Calculated properties

Sr2Pt2Sn [C2/c] by r2SCAN => real part of the relative permittivity at 633 nm -0.08, imaginary relative permittivity (2nk) at 633 nm 16